Simulation summary

WC predicts that a nanosheet of tungsten ditelluride has an ionization potential of 4.70 eV.